Calculated properties

Formula; Symmetry; System; Method; Remark; Surface energy per unit area [J/m^2]; measured
Pt7Sn3; No. 12; (1 0 0) slab, t_film = 7.6 Å; PBEsol; -; 1.1; -
TiV2Mn; No. 71; (1 0 0) slab, t_film = 4.4 Å; r2SCAN; doubtful; 2.1; -
Sr2CuO2ClBr; No. 107; (1 0 0) slab, t_film = 3.9 Å; r2SCAN; -; 0.7; -
Ta2Co3Cu3; Cm; (010) surface, 5.4 Å film; HISS; doubtful: it includes the strain energy of another functional's geometry; 2.8; -
B2 TiRu; Pm-3m; (110) surface, 12.9 Å film; LDA; doubtful: it includes the strain energy of another functional's geometry; 3.1; -
NiCu; No. 166; (10-11) slab, t_film = 4.3 Å; r2SCAN; -; 2.0; -
Sc5Ag4Zn; No. 123; (1 0 1) slab, t_film = 13.2 Å; MACE-MPA-0 (machine-learned potential); -; 1.3; -
CrRh2; P63/mmc; (0001) surface, 6.4 Å film; SCAN+rVV10; doubtful: it includes the strain energy of another functional's geometry; 1.8; -
TiRu2Si; Fm-3m; (110) surface, 6.3 Å film; PBEsol; -; 2.8; -
Zr6Ga2Al; No. 189; (10-10) slab, t_film = 13.0 Å; HSE06; doubtful: it includes the strain energy of another functional's geometry; 2.0; -
La6AlTe2; No. 189; (10-10) slab, t_film = 14.9 Å; r²SCAN+D3(BJ)-ATM; -; 0.8; -
Ba3Au4Cu2; No. 12; (0 1 0) slab, t_film = 9.2 Å; PBEsol; -; 0.8; -
ordered MoGe0.5Si1.5; No. 99; (1 1 0) slab, t_film = 6.8 Å; mBEEF; doubtful: it includes the strain energy of another functional's geometry; 2.2; -
SrAg5In; I-4m2; (100) surface, 10.8 Å film; BEEF-vdW; doubtful: it includes the strain energy of another functional's geometry; 0.7; -
gallium(III) phosphide; No. 136; (0 0 1) slab, t_film = 5.8 Å; PBEsol; -; 0.8; GaP (F-43m): surface energy 1.5 J/m² (single crystal, (110) face, indentation bend fracture)
ThPd2Ge2; I4/mmm; (100) surface, 6.4 Å film; PBEsol; -; 1.6; -